First-principles data

## MgYCu2 [P63/mmc, No. 194]
PET-OMat-S (machine-learned potential) results
volume: 18.7 Å³ per atom